First-principles data

Formula; Space group; Case; Theory; Remark; Result
TiHI; P63/mmc; -; DFT (PBE); -; "density of states within about 0.2 eV of the Fermi level 0.987 states/eV per atom; spin polarisation near the Fermi level 99.62 %; largest spin moment on one atom 1.307 μB"
Sr2IrNiO6; No. 87; -; revTPSS; doubtful; "density of states within about 0.2 eV of the Fermi level 0.134 states/eV per atom; spin polarisation near the Fermi level 8.76 %"
TiSiCSn; P3m1; -; DFT (PBEsol); -; "density of states within about 0.2 eV of the Fermi level 0.802 states/eV per atom; mean Fermi velocity 1.827 10⁵ m/s; largest spin moment on one atom 0.000 μB"
SnSi3C2Ge2; Cm; -0.5% biaxial strain in the (010) plane; DFT (PBE); -; "density of states within about 0.2 eV of the Fermi level 0.261 states/eV per atom; energy relative to the unstrained cell 0.528 meV/atom; mean in-plane stress, positive in tension -0.901 GPa"
ordered W0.5Mo1.5IrPt; No. 25; +2.4% uniaxial strain along [010]; RPBE; -; density of states within about 0.2 eV of the Fermi level 0.557 states/eV per atom
TaNiAl2; I4/mmm; at 4.5 GPa; RPBE; -; "density of states within about 0.2 eV of the Fermi level 0.855 states/eV per atom; mean Fermi velocity 2.590 10⁵ m/s"
B1 CdO; -; at 16 GPa; DFT (PBE); -; density of states within about 0.2 eV of the Fermi level 0.030 states/eV per atom
TaSiC2; R3m; -; DFT (r2SCAN); -; "density of states within about 0.2 eV of the Fermi level 0.366 states/eV per atom; mean Fermi velocity 3.741 10⁵ m/s"
TiTaCo6; No. 123; +2.25% shear strain between [110] and [001]; DFT (r2SCAN); -; "density of states within about 0.2 eV of the Fermi level 0.801 states/eV per atom; energy relative to the unstrained cell 3.292 meV/atom; shear stress 4.109 GPa"
PtNi3Pb2Si2; No. 6; on the lattice of PtNi3Ge2Si2; DFT (PBEsol); -; density of states within about 0.2 eV of the Fermi level 0.272 states/eV per atom
Nb2CAl; No. 194; on the lattice of Nb2CSn; DFT (PBEsol); -; density of states within about 0.2 eV of the Fermi level 0.447 states/eV per atom
MgAg2In; No. 225; -; DFT (r2SCAN); -; "density of states within about 0.2 eV of the Fermi level 0.198 states/eV per atom; mean Fermi velocity 14.65 10⁵ m/s"
HgGeO3; No. 155; -; r²SCAN+D3(BJ); doubtful; density of states within about 0.2 eV of the Fermi level 0.014 states/eV per atom
TiWIr3Ni3; No. 25; -; DFT (PBEsol); -; density of states within about 0.2 eV of the Fermi level 0.580 states/eV per atom
TiMoN2; No. 164; +0.5% biaxial strain in the (0001) plane; DFT-LDA; doubtful; density of states within about 0.2 eV of the Fermi level 0.273 states/eV per atom
CoP4; No. 71; -; DFT-LDA; -; density of states within about 0.2 eV of the Fermi level 0.488 states/eV per atom